DFT results

A S monovacancy in HgZnS2 (Cm, no. 8) (Wyck. 2a, frac. coords. 0.44 0 0.78, most defect-favoring growth limit) was studied in r²SCAN with HSE06 band edges, where its defect formation energy E^f for a mid-gap Fermi level equals 1.13 eV.

Within r²SCAN with HSE06 band edges, a Ta monovacancy in Ta2Ni3S8 (Pbam, no. 55) (remark: further charges may be stable) is found to have a ZPL for capture of a valence-band hole (initial charge state -1) of 0.83 eV, a Franck–Condon shift for hole capture at charge -1 of 0.05 eV, a vertical emission energy for radiative hole capture by the -1 state of 0.78 eV and a luminescence band width at 300 K for capture of a hole by the defect with charge -1 of 0.12 eV.

Te on Cd's site in Mg2CdTe3 (Cc) was studied in r²SCAN+rVV10 with HSE06 band edges, where its luminescence band width at 300 K for capture of a hole by the defect with charge -1 equals 0.50 eV.

a Pd7Ga3(11-2) slab (C2/m, no. 12) (terminated by Pd2Ga over Pd) was studied in r²SCAN, where its azimuthally averaged tensile surface stress equals 1.9 N/m.

O on the As site in cadmium diarsenide (CdAs2) (I4122, no. 98) was studied in DD-RSH-CAM (remark: further charges may be stable), where its trap level Et − Ev (+1/0) equals 0.93 eV and its trap depth Ec − Et (+1/0) equals 0.00 eV.

Within r²SCAN, an antiperovskite Co3InN(111) slab (terminated by a half layer of N over Co3In) is found to have a surface relaxation Δz of the outer N atoms (relative to the slab center, outward positive) of -0.13 Å.

A self-trapped hole (STH) in GaPSeS3 (P1, no. 1) was studied in r²SCAN, where its trapping energy equals 0.02 eV, its level energy relative to the VBM (E − E_VBM) equals 0.36 eV and its strain energy of the distorted lattice equals 0.34 eV.

An interstitial H atom in K4GeSe4 (P-43n, no. 218) was studied in DD-RSH-CAM (remark: further charges may be stable), where its trap level Et − Ev (+1/-1) equals 3.13 eV and its trap depth Ec − Et (+1/-1) equals 1.30 eV.

Within r²SCAN+rVV10, a GaS2(010) slab (P-1, no. 2) (terminated by S over S and 2 Ga) is found to have a specific surface energy of 0.15 J m-2.

Within r²SCAN with HSE06 band edges, a Br monovacancy in SrBiO2Br (Cmcm, no. 63) (remark: further charges may be stable) is found to have a trap level Et − Ev (+1/0) of 3.20 eV, a trap depth Ec − Et (+1/0) of 1.05 eV, a trap level Et − Ev (0/-1) of 3.83 eV and a trap depth Ec − Et (0/-1) of 0.43 eV.

an ErCd3(010) slab (Cmcm, no. 63) (terminated by Cd over Er) was studied in r²SCAN, where its azimuthally averaged tensile surface stress equals 0.6 N/m.

Within HSE, a β-magnesium molybdate(110) slab (C2/m, no. 12) (terminated by O over O and Mg, from the bulk band edges) is found to have an E_vac − E_CBM of 2.83 eV.

A S interstitial in Sr4Se3S (P4/mmm, no. 123) was studied in r²SCAN+rVV10 with HSE06 band edges, where its ZPL for capture of a valence-band hole (initial charge state -2) equals 2.49 eV, its Franck–Condon shift for hole capture at charge -2 equals 0.94 eV, its ⟨ħω⟩ (h⁺ capture, initial q = -2) equals 24 meV, its lower-bound estimate of the Huang–Rhys parameter S for hole trapping in charge state -2 equals 39.6, its classical activation energy for non-radiative capture of a hole by the defect with charge -2 equals 0.64 eV and its vertical emission energy for radiative hole capture by the -2 state equals 1.55 eV.

Within r²SCAN, a Rh3PdIn4(11-20) slab (R-3m, no. 166) (terminated by Rh3PdIn4 over Rh3PdIn4) is found to have an azimuthally averaged tensile surface stress of 3.9 N/m.

F on O's site in Bi2PdZrO6 (C2) (site 4c at 0.18 0.39 0.81, in the growth that favours it most) was studied in r²SCAN with HSE06 band edges (remark: further charges may be stable), where its formation energy (charge +1, Fermi level at VBM) equals -0.99 eV.

Within PBE0, S on the N site paired with a N monovacancy in c-boron nitride (remark: S_N–v_N can rearrange into a lower defect) is found to have a trap level Et − Ev (+2/+1) of 3.67 eV.

Within r²SCAN+U, the (001) surface of AgMnPO4 (P-1) (ending in O over P) is found to have a specific surface energy of 0.65 J m-2.

The (0001) surface of YZnSn (P63/mmc) (ending in half a plane of Y over Sn) was studied in r²SCAN, where its specific surface energy equals 1.26 J m-2.

Within r²SCAN, a TbRuB2(001) slab (Pnma, no. 62) (terminated by Ru over Tb) is found to have a surface relaxation Δz of the outer Ru atoms (relative to the slab center, outward positive) of -0.24 Å.

Within HSE, a configurationally random alloy of YNiSb0.486Bi0.514 (F-43m, no. 216) is found to have a computed electronic band gap of 0.37 eV.

Within HSE, C on the Si site paired with Mg on the Si site in beta-trisilicon tetranitride is found to have an association energy (energy released on pairing) for EF = Ev + Eg/2 of 0.46 eV and an association energy (energy released on pairing) for neutral pair from neutral constituents of 2.75 eV.

octalithium plumbate (Li8PbO6) (R-3, no. 148) was studied in r²SCAN with HSE06 band edges, where its p-type doping limit above the VBM equals 1.24 eV and its EC − EF at the n-type dopability limit equals 1.20 eV.

A dilute Ir solute in EuCdPb (P63mc) was studied in r²SCAN (remark: it replaces Pb; with a chemical potential of -0.78 eV for the replaced atom), where its solution energy relative to the elemental solute equals 0.47 eV.

The (110) surface of ZnBeS2 (Pna21) (ending in S over Be, from the bulk band edges) was studied in HSE, where its E_vac − E_CBM equals 2.24 eV.